When an ordered monolayer of the amine C12H27N (R-NH2 → RNH2*, R = dodecyl) on bare W(110) (4.72 molecules per nm², 1 per cell) is calculated with r2SCAN+rVV10 on rev-vdW-DF2 geometries (remark: this kind of calculation missed its lab check; such changes were mostly too negative), the change in work function on coating is -3.14 eV.
We ran optB88-vdW on rev-vdW-DF2 geometries on an ordered monolayer of the phosphonic acid C6H2F5O3P (R-PO(OH)2 → RPO3H* + ½ H2, R = pentafluorophenyl) on bare Cu(111) substrate (coverage 3.04 molecules nm⁻², 1 per surface cell) (remark: this kind of calculation missed its lab check; such changes were mostly too negative; noisy by about 0.05 eV) and found that its change in work function on coating is 0.00 eV.
When an ordered monolayer of the phosphonic acid C11H26NO3P (R-PO(OH)2 → RPO3H* + ½ H2, R = 11-aminoundecyl) on bare Ru(0001) substrate (coverage 4.54 molecules nm⁻², 2 per surface cell) is calculated with r2SCAN+rVV10 on rev-vdW-DF2 geometries (remark: this kind of calculation missed its lab check; such changes were mostly too negative), the change in work function on coating is -2.96 eV.
When an ordered monolayer of the amine C8H19N (R-NH2 → RNH2*, R = octyl) on clean TiN(100) (coverage 4.48 molecules nm⁻², 2 per surface cell) is calculated with rev-vdW-DF2 (remark: this kind of calculation missed its lab check; such changes were mostly too negative), the change in work function on coating is -1.55 eV.
When an ordered monolayer of the carboxylic acid C5H10O2 (R-COOH → RCOO* + H*, R = butyl, H* on a surface anion) on pristine (101) face of TiO2 in the anatase structure (coverage 5.17 molecules nm⁻², 2 per surface cell) is calculated with r2SCAN+rVV10 on rev-vdW-DF2 geometries (remark: this kind of calculation missed its lab check; such changes were mostly too negative; protons moved, so the layer isn't quite the equation's product), the change in work function on coating (the step in the vacuum level, with no band bending) is -1.56 eV.
We ran rev-vdW-DF2 on an ordered monolayer of the aminosilane C12H29NSi (O-H* + R-SiMe2(NMe2) → O-SiMe2R* + HNMe2, R = octyl) on hydroxylated α-Al2O3(0001), with 15.3 bridging OH per nm² (2.04 molecules per nm², 2 per cell) (remark: this kind of calculation missed its lab check; such changes were mostly too negative) and found that its change in work function on coating (the step in the vacuum level, with no band bending) is 0.60 eV.
When an ordered monolayer of the alkene C10H20 (Si-H* + R-CH=CH2 → Si-CH2CH2R*, R = octyl) on H-terminated Si(100)-(2×1) (one H per dimer atom) (coverage 3.38 molecules nm⁻², 2 per surface cell) is calculated with optB88-vdW on rev-vdW-DF2 geometries (remark: this kind of calculation missed its lab check; such changes were mostly too negative), the change in work function on coating (the step in the vacuum level, with no band bending) is -0.71 eV.
When an ordered monolayer of the alcohol C18H38O (R-OH → RO* + H*, R = octadecyl, H* on a surface anion) on bare monoclinic HfO2(001) (3.79 molecules per nm², 1 per cell) is calculated with rev-vdW-DF2 (remark: this kind of calculation missed its lab check; such changes were mostly too negative), the change in work function on coating (the step in the vacuum level, with no band bending) is -1.36 eV.
We ran optB88-vdW on rev-vdW-DF2 geometries on an ordered monolayer of the carboxylic acid C13H10O2 (R-COOH → RCOO* + ½ H2, R = biphenyl-4-yl) on bare Mo(110) substrate (coverage 4.09 molecules nm⁻², 2 per surface cell) (remark: this kind of calculation missed its lab check; such changes were mostly too negative; noisy by about 0.05 eV; a carboxylate has bent over, and binds through its carbon too) and found that its change in work function on coating is -0.88 eV.
We ran BEEF-vdW on rev-vdW-DF2 geometries on an ordered monolayer of the aminosilane C8H21NSi (O-H* + R-SiMe2(NMe2) → O-SiMe2R* + HNMe2, R = butyl) on silanol-terminated (101) alpha-cristobalite SiO2 with 4.9 Q³ Si-OH sites per nm² (coverage 2.45 molecules nm⁻², 2 per surface cell) (remark: this kind of calculation missed its lab check; such changes were mostly too negative) and found that its change in work function on coating (the step in the vacuum level, with no band bending) is -0.74 eV.
We ran optB88-vdW on rev-vdW-DF2 geometries on an ordered monolayer of the amine C4H11N (R-NH2 → RNH2*, R = butyl) on bare Cu2O(111) (4.84 molecules per nm², 3 per cell) (remark: this kind of calculation missed its lab check; such changes were mostly too negative; a non-stoichiometric surface may be more stable; not every molecule is bonded to the surface; includes a rearrangement of the surface) and found that its change in work function on coating (the step in the vacuum level, with no band bending) is -2.49 eV.
We ran BEEF-vdW on rev-vdW-DF2 geometries on an ordered monolayer of the carboxylic acid C9H18O2 (R-COOH → RCOO* + ½ H2, R = octyl) on bare Co(0001) substrate (coverage 3.81 molecules nm⁻², 1 per surface cell) (remark: this kind of calculation missed its lab check; such changes were mostly too negative) and found that its change in work function on coating is -1.24 eV.